{"formula": "N₂O(ads) → N₂(ads) + O(ads) on Rh(111) with 1.3 nm⁻² of preadsorbed hexafluoroacetylacetonate", "case": "1.57 nm² cell, hfac: hexafluoroacetylacetonate", "xc": "harmonic transition-state theory on r2SCAN+rVV10//rev-vdW-DF2", "remark": "the same calculation in rev-vdW-DF2 missed its lab check on clean surfaces' barriers; the slab's lower magnetic state isn't used", "log10 of the forward rate constant in s⁻¹ at 200 °C": 11.9, "log10 of the forward rate constant in s⁻¹ at 300 °C": 12.2, "log10 of the forward rate constant in s⁻¹ at 400 °C": 12.3, "lg(k_rev/s⁻¹) at 300 °C, site-normalised, unit coverages": -13.0, "log10 γ (reaction probability per gas-phase collision with the surface, no blocking by the layer, 300 °C)": 0.0}